r2SCAN+rVV10 gives the (100) facet of cesium yttrium zinc telluride CsYZnTe3 (Cmcm, orthorhombic) (atoms: as cut) a semilocal ionisation energy of 4.45 eV and a semilocal electron affinity of 2.72 eV.
r2SCAN+rVV10 gives the (10-14) facet of sodium lutetium telluride NaLuTe2 (R-3m, rhombohedral) (remark: about 1.9 eV less on a face of like energy) a semilocal ionisation energy of 4.90 eV and a semilocal electron affinity of 3.39 eV.
r²SCAN predicts that the (121) surface of NdGaO3 (Pnma) (against: InP) (remark: about 0.6 eV less on a face of like energy; 4f levels left out) has a semilocal ionisation energy of 7.11 eV and a semilocal electron affinity of 2.59 eV.
r²SCAN gives the (010) facet of Y2MgGeO6 (P2_1/c, monoclinic) a semilocal ionisation energy of 7.05 eV and a semilocal electron affinity of 1.34 eV.
r²SCAN predicts that the (01-12) facet of NdSc(BO3)2 (R-3, rhombohedral) (against: SiC) (remark: 4f levels left out) has a semilocal ionisation energy of 7.90 eV and a semilocal electron affinity of 2.78 eV.
r2SCAN+rVV10 gives the (001) facet of CsMg4SbTe3 (P2_1, monoclinic) a semilocal ionisation energy of 6.65 eV and a semilocal electron affinity of 4.38 eV.
r2SCAN+rVV10 predicts that the (100) facet of InVO2F4 (P2/c, monoclinic) has a semilocal ionisation energy of 8.58 eV and a semilocal electron affinity of 6.51 eV.
r2SCAN+rVV10 gives the (01-12) surface of Cs2PrTe2I (P-3m1) (against: GaAs) (remark: 4f levels left out) a semilocal ionisation energy of 4.54 eV and a semilocal electron affinity of 2.70 eV.
r2SCAN+rVV10 gives the (001) facet of barium calcium molybdenum oxide Ba2CaMoO6 (I4/m, tetragonal) (against: GaAs) (remark: from the mean of two faces 1.1 eV apart; about 1.1 eV more on a face of like energy) a semilocal ionisation energy of 5.19 eV and a semilocal electron affinity of 2.63 eV.
r2SCAN+rVV10 gives the (101) facet of potassium indium selenide KInSe2 (C2/c, monoclinic) (against: water) (remark: a learned potential puts a cut that couldn't be used 0.11 J/m² lower) a semilocal ionisation energy of 5.25 eV and a semilocal electron affinity of 3.19 eV.
r²SCAN gives the (100) facet of Ba2ZnO2Cl2 (Cmce, orthorhombic) a semilocal ionisation energy of 5.56 eV and a semilocal electron affinity of 2.00 eV.
r2SCAN+rVV10 gives the (0001) facet of Rb2Na4Ba6Sr3Te12 (P-3m1, trigonal) a semilocal ionisation energy of 1.58 eV and a semilocal electron affinity of -0.62 eV.
r2SCAN+rVV10 gives the (001) facet of NaLiHgSiS4 (I-4, tetragonal) (remark: from the mean of two faces 1.4 eV apart; about 0.5 eV more on a face of like energy) a semilocal ionisation energy of 5.82 eV and a semilocal electron affinity of 3.23 eV.
r2SCAN+rVV10 predicts that the (010) surface of AuGaS2 (Ibam) has a semilocal ionisation energy of 4.98 eV and a semilocal electron affinity of 4.22 eV.
r2SCAN+rVV10 predicts that the (0001) facet of silver mercury titanium fluoride Ag2Hg2TiF18 (P-3, trigonal) has a semilocal ionisation energy of 10.77 eV and a semilocal electron affinity of 9.08 eV.
r2SCAN+D3 predicts that the (010) facet of cesium sodium gallium arsenide Cs2NaGaAs2 (Ibam, orthorhombic) has a semilocal ionisation energy of 1.64 eV and a semilocal electron affinity of 0.04 eV.